First-principles data

Q: What does r2SCAN give for Be2CdS2Se (Cmc21)?
A: The calculated density is 4.146 g/cm³, the mean nearest-neighbour distance is 2.212 Å, the a-axis lattice constant is 11.38 Å, the b is 6.429 Å, the cell parameter along the c axis is 5.987 Å and the avg. NN distance at the Be site (4 neighbors) is 2.157 Å.

Task: estimate the PET-OMat-S (machine-learned potential) result for InAl3B2P6 (P3m1, trigonal).
Answer: stiffness matrix element C44 41.03 GPa, Poisson's ratio ν_H in the Hill approximation 0.276, estimated Vickers hardness (empirical correlation) 7.019 GPa, longitudinal sound velocity v_l (polycrystalline) 7.056 km/s, transverse acoustic velocity v_T in polycrystalline form 3.923 km/s and elastic Debye temperature θ_D 492.0 K